## monoclinic PdNi$_3$ in C2/m, #12, no spin
HISS results
remark: doubtful: it includes the strain energy of another functional's geometry
energy with respect to the ferromagnetically initialized state: 805.5 meV per Ni atom

## rhombohedral Ni$_2$ZrSnO$_6$ in R3, #146, spins alternating (0001) planes
SCAN results
remark: doubtful: it includes the strain energy of another functional's geometry
energy with respect to the ferromagnetically initialized state: -27.71 meV per Ni atom

## LaNi2S4 in I41/a, spins alternating (110) planes
hybrid DFT (HSE06) results
remark: doubtful: the cells may differ in a second way, such as a distortion that only some of them made, so their differences needn't come from the stated change
energy with respect to the ferromagnetically initialized state: -141.7 meV per Ni atom

## tetragonal Ag$_2$NiGeSe$_4$ in I$\bar{4}$, #82, spins alternating (110) planes
OFR2 results
remark: doubtful: it includes the strain energy of another functional's geometry
energy with respect to the ferromagnetically initialized state: 10.14 meV per Ni atom

## PtNi in R-3m, no spin
LDA (VWN) results
remark: doubtful: it includes the strain energy of another functional's geometry
energy with respect to the ferromagnetically initialized state: 31.56 meV per Ni atom

## orthorhombic Ni$_3$PtAg$_5$ in Imm2, #44, no spin
BEEF-vdW results
remark: doubtful: it includes the strain energy of another functional's geometry
energy with respect to the ferromagnetically initialized state: 11.54 meV per Ni atom

## tetragonal Sr$_2$NiO$_2$Br$_2$ in I4/mmm, #139, no spin
OFR2 results
remark: doubtful: it includes the strain energy of another functional's geometry
energy with respect to the ferromagnetically initialized state: 48.42 meV per Ni atom

## tetragonal Pt$_5$Ni in P4/mmm, #123, no spin
DFT (LDA) results
remark: doubtful: it includes the strain energy of another functional's geometry
energy with respect to the ferromagnetically initialized state: -3.35 meV per Ni atom

## tetragonal Ni$_4$Au$_3$ in I4/mmm, #139, no spin
DFT (LDA) results
remark: doubtful: it includes the strain energy of another functional's geometry
energy with respect to the ferromagnetically initialized state: 3.57 meV per Ni atom

## orthorhombic NiSbO$_2$ in C222$_1$, #20, spins alternating (001) planes
DFT (LDA) results
remark: doubtful: it includes the strain energy of another functional's geometry
energy with respect to the ferromagnetically initialized state: 51.21 meV per Ni atom

## tetragonal HfTaNb$_2$Ni$_4$Si$_8$ in I4mm, #107, no spin
DFT (r2SCAN) results
remark: doubtful: it includes the strain energy of another functional's geometry
energy with respect to the ferromagnetically initialized state: 31.65 meV per Ni atom

## tetragonal MgPt$_2$Ni in P4/mmm, #123, spins alternating (100) planes
HSEsol results
remark: doubtful: it includes the strain energy of another functional's geometry
energy with respect to the ferromagnetically initialized state: -25.90 meV per Ni atom

## Sn2NiF6 in P-3, no spin
rVV10 results
energy with respect to the ferromagnetically initialized state: 1243 meV per Ni atom

## tetragonal ScPd$_2$Ni in P4/mmm, #123, spins alternating (100) planes
DFT (r2SCAN) results
remark: doubtful: it includes the strain energy of another functional's geometry
energy with respect to the ferromagnetically initialized state: 14.46 meV per Ni atom

## tetragonal Pd$_2$Ni in I4/mmm, #139, no spin
HSE03 results
remark: doubtful: it includes the strain energy of another functional's geometry
energy with respect to the ferromagnetically initialized state: 957.4 meV per Ni atom

## rhombohedral LiNi$_5$ in R32, #155, no spin
DFT (r2SCAN) results
remark: doubtful: it includes the strain energy of another functional's geometry
energy with respect to the ferromagnetically initialized state: 87.41 meV per Ni atom